Simulation summary

With Boltzmann equation in r²SCAN+rVV10, we obtain for B1 Be2 Cu1 Se4 (#121) (temperature: 300) a direction-averaged lattice thermal conductivity κL at 300 K from dispersion-corrected r2SCAN of 20.7 W/(m K), a lowest directional κL at 300 K (r2SCAN, phonon BTE) of 20.64 W/(m K), a κL,max/κL,min at 300 K (r2SCAN, BTE) of 1.01, an average phonon linewidth-to-frequency ratio at 300 K from the Boltzmann transport equation with r2SCAN of 0.56 % and a wave-like tunneling fraction of the lattice thermal conductivity at 300 K from the Boltzmann transport equation with r2SCAN of 0.53 %.
Calculations on Cs2 Mo3 Se3 Te3 W3 (#174) (temperature: 300) with Boltzmann equation in r²SCAN+rVV10 yield a direction-averaged lattice thermal conductivity κL at 300 K from dispersion-corrected r2SCAN of 1.78 W/(m K), a lowest directional κL at 300 K (r2SCAN, phonon BTE) of 0.41 W/(m K), a κL,max/κL,min at 300 K (r2SCAN, BTE) of 10.94, an average phonon linewidth-to-frequency ratio at 300 K from the Boltzmann transport equation with r2SCAN of 1.34 % and a wave-like tunneling fraction of the lattice thermal conductivity at 300 K from the Boltzmann transport equation with r2SCAN of 4.16 %.
Calculations on Cs6 In1 Sb3 (#11) (temperature: 300) with Boltzmann equation in r²SCAN+rVV10 yield a direction-averaged lattice thermal conductivity κL at 300 K from dispersion-corrected r2SCAN of 0.31 W/(m K), a lowest directional κL at 300 K (r2SCAN, phonon BTE) of 0.29 W/(m K), a κL,max/κL,min at 300 K (r2SCAN, BTE) of 1.18, an average phonon linewidth-to-frequency ratio at 300 K from the Boltzmann transport equation with r2SCAN of 4.51 % and a wave-like tunneling fraction of the lattice thermal conductivity at 300 K from the Boltzmann transport equation with r2SCAN of 34.66 %.
With Boltzmann equation in r²SCAN+rVV10, we obtain for ZnPo (F-43m) (temperature: 300) a direction-averaged lattice thermal conductivity κL at 300 K from dispersion-corrected r2SCAN of 10.84 W/(m K), a lowest directional κL at 300 K (r2SCAN, phonon BTE) of 10.84 W/(m K), a κL,max/κL,min at 300 K (r2SCAN, BTE) of 1.00, an average phonon linewidth-to-frequency ratio at 300 K from the Boltzmann transport equation with r2SCAN of 0.97 % and a wave-like tunneling fraction of the lattice thermal conductivity at 300 K from the Boltzmann transport equation with r2SCAN of 0.89 %.
When AlSb (zincblende, F-43m) is measured, the thermal conductivity is 0.56 W/(cm K) (300 K). With Boltzmann equation in r²SCAN+rVV10, we obtain for wurtzite AlSb (#186) (temperature: 300) a direction-averaged lattice thermal conductivity κL at 300 K from dispersion-corrected r2SCAN of 45.5 W/(m K), a lowest directional κL at 300 K (r2SCAN, phonon BTE) of 44.17 W/(m K), a κL,max/κL,min at 300 K (r2SCAN, BTE) of 1.04, an average phonon linewidth-to-frequency ratio at 300 K from the Boltzmann transport equation with r2SCAN of 0.20 % and a wave-like tunneling fraction of the lattice thermal conductivity at 300 K from the Boltzmann transport equation with r2SCAN of 0.04 %.
Calculations on Au3 K1 Si2 Sn1 Te6 (#149) (temperature: 300) with Boltzmann equation in r²SCAN+rVV10 yield a direction-averaged lattice thermal conductivity κL at 300 K from dispersion-corrected r2SCAN of 0.41 W/(m K), a lowest directional κL at 300 K (r2SCAN, phonon BTE) of 0.29 W/(m K), a κL,max/κL,min at 300 K (r2SCAN, BTE) of 2.23, an average phonon linewidth-to-frequency ratio at 300 K from the Boltzmann transport equation with r2SCAN of 7.11 % and a wave-like tunneling fraction of the lattice thermal conductivity at 300 K from the Boltzmann transport equation with r2SCAN of 30.83 %.
With Boltzmann equation in r²SCAN+rVV10, we obtain for C1 In1 Te1 (#187) (temperature: 300) (remark: without scattering by electrons) a direction-averaged lattice thermal conductivity κL at 300 K from dispersion-corrected r2SCAN of 56.1 W/(m K), a lowest directional κL at 300 K (r2SCAN, phonon BTE) of 0.70 W/(m K) and a κL,max/κL,min at 300 K (r2SCAN, BTE) of 119.50.
Calculations on Be4AlSbTe4 (R3m) (temperature: 300) with Boltzmann equation in r²SCAN+rVV10 yield a direction-averaged lattice thermal conductivity κL at 300 K from dispersion-corrected r2SCAN of 34.1 W/(m K), a lowest directional κL at 300 K (r2SCAN, phonon BTE) of 25.21 W/(m K), a κL,max/κL,min at 300 K (r2SCAN, BTE) of 1.53, an average phonon linewidth-to-frequency ratio at 300 K from the Boltzmann transport equation with r2SCAN of 0.36 % and a wave-like tunneling fraction of the lattice thermal conductivity at 300 K from the Boltzmann transport equation with r2SCAN of 0.28 %.
Calculations on Fe3 Ru1 S8 (#148) (temperature: 300) with Boltzmann equation in r²SCAN+rVV10 yield a direction-averaged lattice thermal conductivity κL at 300 K from dispersion-corrected r2SCAN of 33.0 W/(m K), a lowest directional κL at 300 K (r2SCAN, phonon BTE) of 32.84 W/(m K), a κL,max/κL,min at 300 K (r2SCAN, BTE) of 1.00, an average phonon linewidth-to-frequency ratio at 300 K from the Boltzmann transport equation with r2SCAN of 0.20 % and a wave-like tunneling fraction of the lattice thermal conductivity at 300 K from the Boltzmann transport equation with r2SCAN of 1.00 %.
With Boltzmann equation in r²SCAN+rVV10, we obtain for Mn1 S2 Zn1 (#115) (temperature: 300) (remark: without scattering by spins) a direction-averaged lattice thermal conductivity κL at 300 K from dispersion-corrected r2SCAN of 20.5 W/(m K), a lowest directional κL at 300 K (r2SCAN, phonon BTE) of 19.11 W/(m K) and a κL,max/κL,min at 300 K (r2SCAN, BTE) of 1.11.
Calculations on Al5 Be1 C2 N3 (#160) (temperature: 300) with Boltzmann equation in r²SCAN+rVV10 yield a direction-averaged lattice thermal conductivity κL at 300 K from dispersion-corrected r2SCAN of 41.2 W/(m K), a lowest directional κL at 300 K (r2SCAN, phonon BTE) of 33.32 W/(m K), a κL,max/κL,min at 300 K (r2SCAN, BTE) of 1.36, an average phonon linewidth-to-frequency ratio at 300 K from the Boltzmann transport equation with r2SCAN of 1.00 % and a wave-like tunneling fraction of the lattice thermal conductivity at 300 K from the Boltzmann transport equation with r2SCAN of 0.73 %.
With Boltzmann equation in r²SCAN+rVV10, we obtain for Cs3AlBi2 (C2/m) (temperature: 300) a direction-averaged lattice thermal conductivity κL at 300 K from dispersion-corrected r2SCAN of 0.26 W/(m K), a lowest directional κL at 300 K (r2SCAN, phonon BTE) of 0.22 W/(m K), a κL,max/κL,min at 300 K (r2SCAN, BTE) of 1.39, an average phonon linewidth-to-frequency ratio at 300 K from the Boltzmann transport equation with r2SCAN of 4.60 % and a wave-like tunneling fraction of the lattice thermal conductivity at 300 K from the Boltzmann transport equation with r2SCAN of 27.02 %.
Calculations on Ga2 In1 N3 (#36) (temperature: 300) with Boltzmann equation in r²SCAN+rVV10 yield a direction-averaged lattice thermal conductivity κL at 300 K from dispersion-corrected r2SCAN of 68.3 W/(m K), a lowest directional κL at 300 K (r2SCAN, phonon BTE) of 64.51 W/(m K), a κL,max/κL,min at 300 K (r2SCAN, BTE) of 1.10, an average phonon linewidth-to-frequency ratio at 300 K from the Boltzmann transport equation with r2SCAN of 0.25 % and a wave-like tunneling fraction of the lattice thermal conductivity at 300 K from the Boltzmann transport equation with r2SCAN of 0.19 %.
Calculations on Zn2InPS2 (Pca21) (temperature: 300) with Boltzmann equation in r²SCAN+rVV10 yield a direction-averaged lattice thermal conductivity κL at 300 K from dispersion-corrected r2SCAN of 18.8 W/(m K), a lowest directional κL at 300 K (r2SCAN, phonon BTE) of 17.62 W/(m K), a κL,max/κL,min at 300 K (r2SCAN, BTE) of 1.19, an average phonon linewidth-to-frequency ratio at 300 K from the Boltzmann transport equation with r2SCAN of 1.50 % and a wave-like tunneling fraction of the lattice thermal conductivity at 300 K from the Boltzmann transport equation with r2SCAN of 1.00 %.
With Boltzmann equation in r²SCAN+rVV10, we obtain for S1 Si1 Te1 (#24) (temperature: 300) a direction-averaged lattice thermal conductivity κL at 300 K from dispersion-corrected r2SCAN of 3.8 W/(m K), a lowest directional κL at 300 K (r2SCAN, phonon BTE) of 3.12 W/(m K), a κL,max/κL,min at 300 K (r2SCAN, BTE) of 1.55, an average phonon linewidth-to-frequency ratio at 300 K from the Boltzmann transport equation with r2SCAN of 0.95 % and a wave-like tunneling fraction of the lattice thermal conductivity at 300 K from the Boltzmann transport equation with r2SCAN of 1.37 %.
Calculations on Ag3 As4 Cs1 Hg2 Se10 Sn1 Te2 (#5) (temperature: 300) with Boltzmann equation in r²SCAN+rVV10 yield a direction-averaged lattice thermal conductivity κL at 300 K from dispersion-corrected r2SCAN of 0.26 W/(m K), a lowest directional κL at 300 K (r2SCAN, phonon BTE) of 0.23 W/(m K), a κL,max/κL,min at 300 K (r2SCAN, BTE) of 1.28, an average phonon linewidth-to-frequency ratio at 300 K from the Boltzmann transport equation with r2SCAN of 5.20 % and a wave-like tunneling fraction of the lattice thermal conductivity at 300 K from the Boltzmann transport equation with r2SCAN of 49.00 %.